reaction Rh(acac)(cod)* + O* → Rh(cyclo[CCH2CH2CHCHCH2CH2CH])(acac)* + OH* on Rh(211) precovered with 7.9 O per nm², 1.78 nm² cell, acac: acetylacetonate, cod: 1,5-cyclooctadiene / harmonic transition-state theory on rev-vdW-DF2 (remark: this method missed its lab check on clean surfaces' barriers; the surface itself rearranges; the layer rearranges into a higher form than its reference, and a lower one may exist; the barrier may be too high, as the path starts above the reactants' lowest state; may be too fast, as any rise to the separated fragments isn't counted) / log10 of the forward rate constant in s⁻¹ at 200 °C, per site at unit coverages -7.3 / log10 of the forward rate constant in s⁻¹ at 300 °C, per site at unit coverages -3.8 / log10 of the forward rate constant in s⁻¹ at 400 °C, per site at unit coverages -1.3
C2H6* → C2H5* + H* on Ir(100) / harmonic transition-state theory on RPBE//rev-vdW-DF2 (remark: the reactant is unbound in this method, so this means little) / log10 k_fwd (s⁻¹) at 200 °C 7.1 / log10 k_fwd (s⁻¹) at 300 °C 7.9 / log10 k_fwd (s⁻¹) at 400 °C 8.4
surface reaction MoH2* + H* → MoH* + H2* on the Si-terminated Mo5Si3(110) surface / harmonic transition-state theory on optB88-vdW//rev-vdW-DF2 (remark: the same calculation in rev-vdW-DF2 missed its lab check on barriers; a much lower path may exist) / log10 of the forward rate constant in s⁻¹ at 200 °C, per site at unit coverages -8.2 / log10 of the forward rate constant in s⁻¹ at 300 °C, per site at unit coverages -4.5 / log10 of the forward rate constant in s⁻¹ at 400 °C, per site at unit coverages -1.9 / log10 of the reverse reaction rate per site in s⁻¹ at unit coverages and 300 °C 0.0
elementary step CH3N(CH3)CH2CHNCH3* + * → CH3N(CH3)CH2CHNCH2* + H* on NiAl(100) with Al termination / harmonic transition-state theory on rev-vdW-DF2 (remark: this method missed its lab check on barriers) / log10 k_fwd (s⁻¹) at 200 °C 7.1 / log10 k_fwd (s⁻¹) at 300 °C 8.2 / log10 k_fwd (s⁻¹) at 400 °C 8.9 / log10 of the reverse reaction rate per site in s⁻¹ at unit coverages and 300 °C 6.5 / log10 of the reactive uptake coefficient per gas-surface collision at T = 300 °C 0.0
elementary step CH2CHCHC* + * → CHCHCHC* + H* on Ni2Al3(10-11) with Al termination / harmonic transition-state theory on RPBE//rev-vdW-DF2 / log10 k_fwd (s⁻¹) at 200 °C 3.6 / log10 k_fwd (s⁻¹) at 300 °C 5.2 / log10 k_fwd (s⁻¹) at 400 °C 6.4 / log10 of the reverse reaction rate per site in s⁻¹ at unit coverages and 300 °C 5.6
the reaction TiBr2* → TiBr* + Br* on Si/Ti-terminated C54-TiSi2(131) (axes a < b < c) / harmonic transition-state theory on RPBE//rev-vdW-DF2 (remark: the saddle has no imaginary mode on a rigid slab) / log10 k_fwd (s⁻¹) at 200 °C 2.3 / log10 k_fwd (s⁻¹) at 300 °C 4.1 / log10 k_fwd (s⁻¹) at 400 °C 5.4 / log10 of the reverse reaction rate per site in s⁻¹ at unit coverages and 300 °C 10.0
the reaction Ru(C6H6)(tmm)* → Ru(C6H6)* + tmm* on Ru(0001) precovered with 10.1 O per nm², 1.59 nm² cell, tmm: trimethylenemethane / harmonic transition-state theory on RPBE//rev-vdW-DF2 (remark: the path may rise further; only an estimate, as no saddle converged; may be too fast, as any rise to the separated fragments isn't counted; the reactant is unbound in this method, so this means little) / log10 k_fwd (s⁻¹) at 200 °C 6.6 / log10 k_fwd (s⁻¹) at 300 °C 7.6 / log10 k_fwd (s⁻¹) at 400 °C 8.3
SiH2Cl2* → SiHCl2* + H* step on CoSi2(111) with Si termination and 4.0 Cp per nm² preadsorbed, 1.49 nm² cell / harmonic transition-state theory on optB88-vdW//rev-vdW-DF2 (remark: the same calculation in rev-vdW-DF2 missed its lab check on clean surfaces' barriers; the layer has a lower arrangement that the search missed; the layer rearranges into a higher form than its reference, and a lower one may exist) / log10 k_fwd (s⁻¹) at 200 °C -0.1 / log10 k_fwd (s⁻¹) at 300 °C 1.8 / log10 k_fwd (s⁻¹) at 400 °C 3.1 / log₁₀ of the reaction probability per gas-surface collision at 300 °C, without blocking by the layer -9.2
the reaction CO* → C* + O* on Mo(110) precovered with 6.2 Br per nm², 1.12 nm² cell / harmonic transition-state theory on optB88-vdW//rev-vdW-DF2 (remark: the same calculation in rev-vdW-DF2 missed its lab check on clean surfaces' barriers; the barrier may be too high, as the path starts above the reactants' lowest state) / log10 k_fwd (s⁻¹) at 200 °C 0.2 / log10 k_fwd (s⁻¹) at 300 °C 2.2 / log10 k_fwd (s⁻¹) at 400 °C 3.7 / log10 of the reverse reaction rate per site in s⁻¹ at unit coverages and 300 °C -9.2
reaction Al(C2H5)2(hfac)* → Al(C2H5)2* + hfac* on Al/Cu-terminated η2-CuAl(001) (axes b < c < a), hfac: hexafluoroacetylacetonate / harmonic transition-state theory on r2SCAN+rVV10//rev-vdW-DF2 (remark: the same calculation in rev-vdW-DF2 missed its lab check on barriers; a lower path, on which other bonds change too, may exist; only an estimate, as no saddle converged) / log10 k_fwd (s⁻¹) at 200 °C -4.6 / log10 k_fwd (s⁻¹) at 300 °C -1.3 / log10 k_fwd (s⁻¹) at 400 °C 1.0 / log10 of the reverse reaction rate per site in s⁻¹ at unit coverages and 300 °C 5.1 / log10 of the reactive uptake coefficient per gas-surface collision at T = 300 °C 0.0
the reaction Si2Cl6* → SiCl2SiCl3* + Cl* on Co/Si-terminated CoSi(100) precovered with 3.4 PF3 per nm², 1.17 nm² cell / harmonic transition-state theory on RPBE//rev-vdW-DF2 (remark: may be too fast, as any rise to the separated fragments isn't counted; the reactant is unbound in this method, so this means little) / log10 k_fwd (s⁻¹) at 200 °C 11.1 / log10 k_fwd (s⁻¹) at 300 °C 11.4 / log10 k_fwd (s⁻¹) at 400 °C 11.6
TaBr5* scission to TaBr4* + Br* on Si-terminated TaSi2 (10-12) precovered by 6.5 Br nm⁻², 1.53 nm² cell / harmonic transition-state theory on optB88-vdW//rev-vdW-DF2 (remark: the same calculation in rev-vdW-DF2 missed its lab check on clean surfaces' barriers; only an estimate, as no saddle converged; may be too fast, as any rise to the separated fragments isn't counted) / log10 k_fwd (s⁻¹) at 200 °C -2.7 / log10 k_fwd (s⁻¹) at 300 °C 0.0 / log10 k_fwd (s⁻¹) at 400 °C 1.9 / log₁₀ of the reaction probability per gas-surface collision at 300 °C, without blocking by the layer -12.0
AlCl2I* → AlCl2* + I* on D0₂₃-ZrAl3(110), Al-terminated / harmonic transition-state theory on rev-vdW-DF2 (remark: this method missed its lab check on barriers; the saddle is mainly another motion than the bond's breaking) / log10 k_fwd (s⁻¹) at 200 °C 12.0 / log10 k_fwd (s⁻¹) at 300 °C 12.0 / log10 k_fwd (s⁻¹) at 400 °C 12.1 / log10 of the reverse reaction rate per site in s⁻¹ at unit coverages and 300 °C 10.4 / log10 of the reactive uptake coefficient per gas-surface collision at T = 300 °C 0.0
NbF5* → NbF4* + F* over Si-terminated NbSi2(10-12) in the presence of 3.3 N(CH3)2 per nm², 1.53 nm² cell / harmonic transition-state theory on optB88-vdW//rev-vdW-DF2 (remark: the same calculation in rev-vdW-DF2 missed its lab check on clean surfaces' barriers; the surface itself rearranges; an adsorbed state may be short-lived; the search may have missed a lower arrangement of the layer; may be too fast, as any rise to the separated fragments isn't counted) / log10 k_fwd (s⁻¹) at 200 °C 12.5 / log10 k_fwd (s⁻¹) at 300 °C 12.5 / log10 k_fwd (s⁻¹) at 400 °C 12.5
the reaction WCl5* → WCl4* + Cl* on Si-terminated tetragonal WSi2(112) precovered with 18.5 W per nm², 1.24 nm² cell / harmonic transition-state theory on r2SCAN+rVV10//rev-vdW-DF2 (remark: the same calculation in rev-vdW-DF2 missed its lab check on clean surfaces' barriers; an adsorbed state may be short-lived; it may split as it lands; the layer is metastable; the saddle is mainly another motion than the bond's breaking; may be too fast, as any rise to the separated fragments isn't counted; further bonds break past the saddle) / log10 k_fwd (s⁻¹) at 200 °C 12.1 / log10 k_fwd (s⁻¹) at 300 °C 12.2 / log10 k_fwd (s⁻¹) at 400 °C 12.3
CH3N(C)CHCH(O)N(CH3)CH3* → CH3N(C)CHCH(O)N(CH2)CH3* + H* on Co(0001) / harmonic transition-state theory on optB88-vdW//rev-vdW-DF2 (remark: the same calculation in rev-vdW-DF2 missed its lab check on barriers) / log10 k_fwd (s⁻¹) at 200 °C 3.0 / log10 k_fwd (s⁻¹) at 300 °C 4.8 / log10 k_fwd (s⁻¹) at 400 °C 6.0 / log10 of the reverse reaction rate per site in s⁻¹ at unit coverages and 300 °C 5.1
fragmentation of surface-bound AlCp(N(CH3)2)2 into Al(N(CH3)2)2 and cyclopentadienyl adsorbates on the aluminum/rhodium-terminated (110) facet of RhAl / harmonic transition-state theory on RPBE//rev-vdW-DF2 (remark: an adsorbate's ring lies on the surface, and has nearly left its metal; an earlier saddle may be higher) / log10 k_fwd (s⁻¹) at 200 °C 13.0 / log10 k_fwd (s⁻¹) at 300 °C 13.1 / log10 k_fwd (s⁻¹) at 400 °C 13.1
MeCp–SiCl bond cleavage in adsorbed cyclo[C(CH3)(SiCl)CHCHCHCH] on Si-terminated PtSi(011) (both fragments adsorbed, axes b < a < c) / harmonic transition-state theory on optB88-vdW//rev-vdW-DF2 (remark: the same calculation in rev-vdW-DF2 missed its lab check on barriers; the surface itself rearranges) / log10 k_fwd (s⁻¹) at 200 °C 8.0 / log10 k_fwd (s⁻¹) at 300 °C 9.0 / log10 k_fwd (s⁻¹) at 400 °C 9.7
the reaction SiH3N(CH3)2* → N(CH3)2* + SiH3* on Ni/Si-terminated NiSi(111) precovered with 1.3 iPr-amd per nm², 1.54 nm² cell, iPr-amd: N,N'-diisopropylacetamidinate / harmonic transition-state theory on RPBE//rev-vdW-DF2 (remark: an adsorbed state may be short-lived; only an estimate, as no saddle converged; may be too fast, as any rise to the separated fragments isn't counted; the reactant is unbound in this method, so this means little) / log10 k_fwd (s⁻¹) at 200 °C 11.3 / log10 k_fwd (s⁻¹) at 300 °C 11.6 / log10 k_fwd (s⁻¹) at 400 °C 11.8
the reaction TaH(NH2)Cp2* → Ta(NH2)Cp2* + H* on N-terminated ε-TaN(10-11) / harmonic transition-state theory on RPBE//rev-vdW-DF2 (remark: an adsorbate's ring lies on the surface, and has nearly left its metal) / log10 k_fwd (s⁻¹) at 200 °C 11.1 / log10 k_fwd (s⁻¹) at 300 °C 11.6 / log10 k_fwd (s⁻¹) at 400 °C 12.0
the reaction NH3* + O* → NH2* + OH* on Pt(111) / harmonic transition-state theory on RPBE//rev-vdW-DF2 (remark: the saddle is mainly another motion than the bond's breaking) / log10 of the forward rate constant in s⁻¹ at 200 °C, per site at unit coverages -5.0 / log10 of the forward rate constant in s⁻¹ at 300 °C, per site at unit coverages -1.8 / log10 of the forward rate constant in s⁻¹ at 400 °C, per site at unit coverages 0.5 / log10 of the reverse reaction rate per site in s⁻¹ at unit coverages and 300 °C 4.7
reaction Al(CH3CH(CH2)CH3)3Cl* + Cu* → Al(CH3CH(CH2)CH3)2Cl* + Cu(CH3CH(CH2)CH3)* on Al/Cu-terminated θ-CuAl2(101) / harmonic transition-state theory on r2SCAN+rVV10//rev-vdW-DF2 (remark: the same calculation in rev-vdW-DF2 missed its lab check on barriers; only an estimate, as no saddle converged) / log10 of the forward rate constant in s⁻¹ at 200 °C, per site at unit coverages 7.4 / log10 of the forward rate constant in s⁻¹ at 300 °C, per site at unit coverages 8.4 / log10 of the forward rate constant in s⁻¹ at 400 °C, per site at unit coverages 9.2
reaction Ni(tmeda)Cl2* → Ni(CH3N(CH3)CH2CHN(CH3)CH3)Cl2* + H* on Ni(111), tmeda: tetramethylethylenediamine / harmonic transition-state theory on rev-vdW-DF2 (remark: this method missed its lab check on barriers; the barrier may be far too high, as the path may not begin at the reactant's lowest pose; it probably has a faster way to split; only an estimate, as no saddle converged) / log10 k_fwd (s⁻¹) at 200 °C -1.5 / log10 k_fwd (s⁻¹) at 300 °C 0.9 / log10 k_fwd (s⁻¹) at 400 °C 2.6 / log10 of the reverse reaction rate per site in s⁻¹ at unit coverages and 300 °C -6.2 / log10 of the reactive uptake coefficient per gas-surface collision at T = 300 °C 0.0
Si2H6* → 2 SiH3* over Si-terminated Mo3Si(110) bearing 3.7 N(CH3)2 per nm², 1.35 nm² cell / harmonic transition-state theory on r2SCAN+rVV10//rev-vdW-DF2 (remark: the same calculation in rev-vdW-DF2 missed its lab check on clean surfaces' barriers; the layer rearranges into a higher form than its reference, and a lower one may exist; an adsorbate has partly split; an adsorbed state may be short-lived; the search may have missed a lower arrangement of the layer) / log10 k_fwd (s⁻¹) at 200 °C 10.0 / log10 k_fwd (s⁻¹) at 300 °C 10.5 / log10 k_fwd (s⁻¹) at 400 °C 10.8
step Ru(CH3NC(CH3)NCH2)* → Ru* + CH3NC(CH3)NCH2* on the Al/Ru-terminated RuAl(110) surface / harmonic transition-state theory on RPBE//rev-vdW-DF2 (remark: the saddle has no imaginary mode on a rigid slab) / log10 k_fwd (s⁻¹) at 200 °C 0.0 / log10 k_fwd (s⁻¹) at 300 °C 2.1 / log10 k_fwd (s⁻¹) at 400 °C 3.6 / log10 of the reverse reaction rate per site in s⁻¹ at unit coverages and 300 °C 4.0
CH3CCH(a) → CH2CCH(a) + H(a) on HfN(100)-Hf/N / harmonic transition-state theory on RPBE//rev-vdW-DF2 / log10 k_fwd (s⁻¹) at 200 °C -2.0 / log10 k_fwd (s⁻¹) at 300 °C 0.5 / log10 k_fwd (s⁻¹) at 400 °C 2.2 / log10 of the reverse reaction rate per site in s⁻¹ at unit coverages and 300 °C -1.6 / log10 of the reactive uptake coefficient per gas-surface collision at T = 300 °C -6.0
reaction Ir(CO)2* → Ir(CO)* + CO* on Si-terminated IrSi(011) (axes b < a < c) precovered with 15.3 Si per nm², 1.57 nm² cell / harmonic transition-state theory on r2SCAN+rVV10//rev-vdW-DF2 (remark: the same calculation in rev-vdW-DF2 missed its lab check on clean surfaces' barriers; the surface itself rearranges; the layer rearranges into a lower form than its reference; an adsorbed state may be short-lived; the barrier may be too high, as the path starts above the reactants' lowest state; the layer is metastable) / log10 k_fwd (s⁻¹) at 200 °C 1.5 / log10 k_fwd (s⁻¹) at 300 °C 3.4 / log10 k_fwd (s⁻¹) at 400 °C 4.7 / log10 of the reverse reaction rate per site in s⁻¹ at unit coverages and 300 °C 6.2
conversion of cyclo[CH(SiI)CHCHCHCH]* to cyclo[CH(Si)CHCHCHCH]* plus I* on the (210)-oriented, Si-terminated HfSi slab (axes b < c < a) / harmonic transition-state theory on optB88-vdW//rev-vdW-DF2 (remark: the same calculation in rev-vdW-DF2 missed its lab check on barriers) / log10 k_fwd (s⁻¹) at 200 °C 10.0 / log10 k_fwd (s⁻¹) at 300 °C 10.4 / log10 k_fwd (s⁻¹) at 400 °C 10.7 / log10 of the reverse reaction rate per site in s⁻¹ at unit coverages and 300 °C 12.6
reaction Ti(C2H5)CpCl2* → TiCpCl2* + C2H5* on Al-terminated Al3Ti(110) / harmonic transition-state theory on r2SCAN+rVV10//rev-vdW-DF2 (remark: the same calculation in rev-vdW-DF2 missed its lab check on barriers; a bond is so stretched that an adsorbate may be little more than its pieces; may include the slab's own magnetism; no saddle was found on the path) / log10 k_fwd (s⁻¹) at 200 °C 9.5 / log10 k_fwd (s⁻¹) at 300 °C 10.4 / log10 k_fwd (s⁻¹) at 400 °C 10.9